Computed values

When Pd3Cu2Ag [P-3m1] is calculated with MS-B86bl, the near-Fermi-level density of states (DOS, window half-width ≈ 0.4 eV) is 1.093 states/eV per atom and the mixing energy relative to PdCu and PdAg in the Pm-3m structure is 36.52 meV per atom. We ran PBEsol0 on Pb5CdSe3Te3 [P3m1] and found that its bulk modulus B0 is 54 GPa. We ran BEEF-vdW on CsTlCu2Cl4 [I222] and found that its volume is 35 Å³/atom. We ran AM05 on NaAlSnTeSe3 [P1] and found that its volume is 32 Å³/atom. We ran r²SCAN+rVV10 on Co3AlNi2 [P3m1] and found that its volume is 11 Å³/atom. We ran MS1 on HfThSi2O8 [I-4m2] and found that its conduction-band effective mass is 1.90 m0. When CsGaSbH [P3m1] is calculated with GGA-PBEsol, the mh* (harmonic average over directions) is 0.102 m0, the arithmetic mean of the Voigt and Reuss shear moduli is 16.81 GPa, the aggregate Young's modulus Y (VRH) is 41.84 GPa, the stiffness matrix element C11 is 66.55 GPa and the stiffness matrix element C12 is 19.00 GPa. We ran PET-OMat-S (machine-learned potential) on TiCrNiAl [F-43m] (remark: without LO-TO splitting) and found that its top zone-centre optical mode is 316 cm^-1.